Task: estimate the PBEsol result for the (100) facet of Cs<sub>2</sub>NiH<sub>4</sub> (No. 139) (d<sub>slab</sub> = 12.2 Å).
Answer: ionization energy 3.03 eV

Task: estimate the PBEsol result for a neutral Mn<sub>Se</sub> center in CuMn<sub>2</sub>InSe<sub>4</sub> (No. 121) (pure-element reservoirs, 32-atom supercell).
Answer: energy of formation 3.66 eV

Task: estimate the r2SCAN+rVV10 result for a Pd<sub>Ni</sub> center (site 3 of 3) in Pt<sub>6</sub>Ni<sub>5</sub>P (No. 71) (doped with 6.67% palladium).
Answer: density of states N(E) averaged over approximately E<sub>F</sub> ± 0.4 eV 0.874 states/eV per atom, near-E<sub>F</sub> spin polarization -57.59 %, total magnetic moment per cell 16.16 μ_B and largest on-site spin moment 1.088 μ_B

Q: What does HSE06 give for an Ir<sub>Si</sub> center in CaF2-type CoSi<sub>2</sub> (site fraction 1/32)?
A: The density of states N(E) averaged over approximately E<sub>F</sub> ± 0.4 eV is 0.262 states/eV per atom.